Simulation summary

r2SCAN on r2SCAN+rVV10 geometries run on α-cristobalite SiO2(101) with 4.9 single silanols per nm², surface O atom (bonded to Si, and to Hf of the adsorbate; 0.4 Å below the adsorbate-free surface's top heavy atom) beside the adsorbed product of the step O-H* + Hf(OEt)4 → O-Hf(OEt)3* + EtOH, coverage 0.61 per nm² (remark: the product may have lower forms) finished: Bader charge of O (ground state) = -1.48 e, Bader charge of O (with the core hole, counting its charge) = -0.84 e
r2SCAN meta-GGA run on monoclinic HfO2 (P21/c), interstitial N next to interstitial N, charge +2, on the O site with 3 Hf at 2.04 to 2.14 Å finished: Bader charge of O (one atom 1.7 Å from the defect's centre, the lower in value of 2 sorts there) = -0.84 e, Bader charge of O (one atom 1.7 Å from the defect's centre, the higher in value of 2 sorts there) = -0.77 e, Bader charge of O (one atom 2.4 Å from the defect's centre) = -1.29 e, Bader charge of Hf (mean over 2 atoms 2.6 Å from the defect's centre) = 2.62 e, Bader charge of O (mean over 2 atoms 2.7 Å from the defect's centre) = -1.33 e, Bader charge of Hf (one atom 2.7 Å from the defect's centre) = 2.59 e
r2SCAN on r2SCAN+rVV10 geometries run on amorphous Al₂O₃ with a surface OH density of 7.2 nm⁻², surface O atom (bonded to 2 H and Al; 0.1 Å below the adsorbate-free surface's top heavy atom) beside intact adsorbed MoF6, coverage 0.90 per nm² (remark: one small patch, and a learned potential made the glass; the surface is metastable, as it has a lower form; includes a rearrangement of the slab; at best metastable, as a reacted form is lower; a bond of the surface opens) finished: Bader charge of O (ground state) = -1.33 e, Bader charge of O (with the core hole, counting its charge) = -0.99 e
r2SCAN on r2SCAN+rVV10 geometries run on pristine (-111) facet of m-ZrO₂, surface O atom (bonded to 3 Zr, and to Hf of the adsorbate; 0.4 Å below the adsorbate-free surface's top heavy atom) beside intact adsorbed HfCl4, coverage 0.75 per nm² (remark: partly dissociated, with a bond stretched by over 18%) finished: Bader charge of O (ground state) = -1.33 e, Bader charge of O (with the core hole, counting its charge) = -0.83 e
r2SCAN meta-GGA run on InGaZnO4 (P2/m), interstitial F next to interstitial H, Ga and Zn ordered in rows, charge 0, atom: O with 1 H at 0.97 Å, 2 Ga at 1.84 to 2.06 Å and 1 F at 2.24 Å, 1.0 Å from the defect finished: Bader charge of O (ground state) = -1.29 e, change in the Bader charge of O (from the perfect crystal) = 0.01 e